trigonal Y₃RuAl₃Sn₂ (#157), neutral Ru-on-Al antisite (Ru(Al)), relative to the pure elements, supercell of 27 atoms
functional: HSE06 hybrid DFT
remark: doubtful: it includes the strain energy of another functional's geometry
formation energy: 1.45 eV

V15Co (Cmmm), neutral V vacancy (site 3 of 7), 32-atom cell, Co-rich
functional: DFT-LDA
remark: doubtful: it includes the strain energy of another functional's geometry
formation energy: 2.64 eV

tetragonal Sr₂Zr₂Sb₂OF₂ (#139), neutral missing Sr atom (v(Sr)), relative to the pure elements, supercell of 36 atoms
functional: r2SCAN meta-GGA
formation energy: 3.93 eV

tetragonal La₂Pd₃AuSb₄ (#115), neutral missing Sb atom (v(Sb)) (site 2 of 3), relative to the pure elements, supercell of 30 atoms
functional: DFT (PBEsol)
remark: doubtful: the cell's symmetry or starting geometry may have kept it from a lower structure
formation energy: 1.28 eV

monoclinic Pb₇S₃Se₄ (#12), neutral missing S atom (v(S)) (site 2 of 2), relative to the pure elements, supercell of 28 atoms
functional: r2SCAN meta-GGA
formation energy: 2.52 eV

tetragonal Ba₄SnP (#123), neutral P-on-Sn antisite (P(Sn)), relative to the pure elements, supercell of 24 atoms
functional: HSE06 hybrid DFT
remark: doubtful: it includes the strain energy of another functional's geometry
formation energy: -0.64 eV

monoclinic Mg₇In (#12), neutral missing Mg atom (v(Mg)) (next to 2 In and 10 Mg), In-rich limit, 32-atom supercell
functional: HSE06 hybrid DFT
remark: doubtful: it includes the strain energy of another functional's geometry
formation energy: 0.74 eV

Y3NiZn2Al3 (P-62m), neutral He interstitial, 27-atom cell, from the pure elements
functional: r²SCAN+rVV10
formation energy: 2.13 eV

orthorhombic ordered YSc₀.₅In₀.₅N₂ (#25), neutral native In interstitial (Inᵢ), relative to the pure elements, supercell of 32 atoms
functional: HSE06 hybrid DFT
remark: doubtful: it includes the strain energy of another functional's geometry
formation energy: 9.40 eV

hexagonal KHBr₂ (#194), neutral missing Br atom (v(Br)), relative to the pure elements, supercell of 32 atoms
functional: r²SCAN+D3(BJ)
remark: doubtful: it includes the strain energy of another functional's geometry
formation energy: 3.60 eV

Ca5Cu2Cd (I4/mcm), neutral Cu vacancy, 32-atom cell, from the pure elements
functional: DFT-LDA
remark: doubtful: it includes the strain energy of another functional's geometry
formation energy: 0.68 eV

Rb2P3 (Fmmm), neutral F interstitial, 30-atom cell, P-rich
functional: r²SCAN+D3(BJ)
formation energy: -3.19 eV

cubic CuSbF₆ (#225), neutral native Cu interstitial (Cuᵢ), relative to the pure elements, supercell of 32 atoms
functional: DFT-LDA
remark: doubtful: it includes the strain energy of another functional's geometry
formation energy: 1.74 eV

monoclinic NiPt (#10), neutral missing Pt atom (v(Pt)) (site 2 of 3), Ni-rich limit, 36-atom supercell
functional: DFT (PBEsol)
formation energy: 1.74 eV

tetragonal BaZn₂Ga₆ (#123), neutral missing Ga atom (v(Ga)) (10-fold site), relative to the pure elements, supercell of 36 atoms
functional: r2SCAN meta-GGA
formation energy: -0.25 eV

orthorhombic Zr₅Ge₃ (#69), neutral missing Zr atom (v(Zr)) (site 1 of 3), Ge-rich limit, 32-atom supercell
functional: optPBE-vdW
remark: doubtful: it includes the strain energy of another functional's geometry
formation energy: 0.98 eV